r2SCAN ΔSCF on r2SCAN+rVV10 geometries gives a surface Hf atom (bonded to 6 O and 2 H, and to B of the adsorbate; 1.3 Å below the adsorbate-free surface's top heavy atom) beside reacted B2H6 (rearranged) on bare monoclinic-phase HfO2 (-111) substrate (coverage = 0.76/nm2) (remark: its lab check passed, but had no case like this; its calibration, in a metal, may not carry over; other products may be lower; less sure for a transition metal in a compound) a Hf 4f7/2 BE (vs. E_vac of the adsorbate-free surface, one-point calibration to experiment) of 21.67 eV.
HSE06 ΔSCF on r2SCAN+rVV10 geometries predicts that a Hf atom (in ClH4HfN2; bonded to 2 N and Cl, and to 4 N of the surface) of the adsorbed product of the step N-HfCl2(NH2)* + NH3 → N-HfCl(NH2)2* + HCl (earlier: HfCl4 binds at N-H and loses Cl as HCl, then NH3 replaces the grafted group's Cl with NH2, releasing HCl) on NH2- and NH-covered beta-phase Si3N4(0001) (6.0 and 6.0 per nm², respectively) (coverage = 0.67/nm2) (remark: its lab check passed, but had no case like this; its calibration, in a metal, may not carry over; the product may have lower forms; less sure for a transition metal in a compound) has a Hf 4f7/2 BE (vs. E_vac of the adsorbate-free surface, one-point calibration to experiment) of 19.43 eV.
HSE06 ΔSCF on r2SCAN+rVV10 geometries gives a Hf atom (in C10H25HfN2O; bonded to O and 2 N, and to 2 O of the surface) of the adsorbed product of the step O-Hf(NEtMe)3* + tBuOH → O-Hf(NEtMe)2(OtBu)* + HNEtMe (earlier: Hf(NEtMe)4 binds at O-H and loses NEtMe as HNEtMe) on OH-terminated α-cristobalite SiO2(101) bearing 4.9 single Si–OH groups per square nanometer (coverage = 0.61/nm2) (remark: its lab check passed, but had no case like this; its calibration, in a metal, may not carry over; the product may have lower forms; less sure for a transition metal in a compound) a Hf 4f7/2 BE (vs. E_vac of the adsorbate-free surface, one-point calibration to experiment) of 21.13 eV.
r2SCAN ΔSCF on r2SCAN+rVV10 geometries predicts that a Hf atom (in Cl3Hf; bonded to 3 Cl, and to 3 Ir of the surface) of the adsorbed product of the step HfCl4 → HfCl3* + Cl* on adsorbate-free Ir (111) facet (coverage = 0.98/nm2) (remark: its lab check passed, but had no case like this; its calibration, in a metal, may not carry over; the product may have lower forms; less sure for a transition metal in a compound) has a Hf 4f7/2 binding energy (referenced to the Fermi level, calibrated to one measured line) of 15.61 eV.